## LaBiAl2O6 in P42/mcm
PBE results
electron effective mass m*: 0.47 m0